Simulation summary

Within r2SCAN + spin-orbit coupling, C16H14O5 in P-1 is found to have a hole-band spin splitting of 0.00 meV, a spin-splitting parameter α of the valence band of 0.00 eV Å, a SOC-induced conduction-band spin splitting of 0.00 meV and a conduction-band spin-splitting coefficient α of 0.00 eV Å.
Within r2SCAN + spin-orbit coupling, wurtzite-derived β-CuGaO2 is found to have a hole-band spin splitting of 2 meV, a SOC-induced conduction-band spin splitting of 3 meV and a conduction-band spin-splitting coefficient α of 0.14 eV Å.
Within r2SCAN + spin-orbit coupling, Cs2HfF6 in P-3m1 is found to have a hole-band spin splitting of 0.00 meV, a spin-splitting parameter α of the valence band of 0.00 eV Å, a SOC-induced conduction-band spin splitting of 0.00 meV and a conduction-band spin-splitting coefficient α of 0.00 eV Å.
Within r2SCAN + spin-orbit coupling, AgPSe2 in P212121 is found to have a hole-band spin splitting of 5 meV, a SOC-induced conduction-band spin splitting of 5 meV and a conduction-band spin-splitting coefficient α of 0.09 eV Å.
InHf3F15 in R-3c was studied in r2SCAN + spin-orbit coupling, where its hole-band spin splitting equals 0.00 meV, its spin-splitting parameter α of the valence band equals 0.00 eV Å, its SOC-induced conduction-band spin splitting equals 0.00 meV and its conduction-band spin-splitting coefficient α equals 0.00 eV Å.
Na2CaHfH8 in I-4 was studied in r2SCAN + spin-orbit coupling, where its hole-band spin splitting equals 37 meV and its SOC-induced conduction-band spin splitting equals 0.00 meV.
NaGaGe in P63/mmc was studied in r2SCAN + spin-orbit coupling, where its hole-band spin splitting equals 0.00 meV, its spin-splitting parameter α of the valence band equals 0.00 eV Å, its SOC-induced conduction-band spin splitting equals 0.00 meV and its conduction-band spin-splitting coefficient α equals 0.00 eV Å.
Tl2HgSnCl4 in C2/m was studied in r2SCAN + spin-orbit coupling, where its hole-band spin splitting equals 0.00 meV, its spin-splitting parameter α of the valence band equals 0.00 eV Å, its SOC-induced conduction-band spin splitting equals 0.00 meV and its conduction-band spin-splitting coefficient α equals 0.00 eV Å.
Rb4ThMo4O16 in C2/c was studied in r2SCAN + spin-orbit coupling, where its hole-band spin splitting equals 0.00 meV, its spin-splitting parameter α of the valence band equals 0.00 eV Å, its SOC-induced conduction-band spin splitting equals 0.00 meV and its conduction-band spin-splitting coefficient α equals 0.00 eV Å.
CdZnTeSe in R3m was studied in r2SCAN + spin-orbit coupling, where its hole-band spin splitting equals 0.00 meV, its SOC-induced conduction-band spin splitting equals 6 meV and its conduction-band spin-splitting coefficient α equals 0.65 eV Å.
RuSiON5H12F7 in Pc was studied in r2SCAN + spin-orbit coupling, where its hole-band spin splitting equals 0.00 meV and its SOC-induced conduction-band spin splitting equals 8 meV.
HgInBF4 in C2/m was studied in r2SCAN + spin-orbit coupling, where its hole-band spin splitting equals 0.00 meV, its spin-splitting parameter α of the valence band equals 0.00 eV Å, its SOC-induced conduction-band spin splitting equals 0.00 meV and its conduction-band spin-splitting coefficient α equals 0.00 eV Å.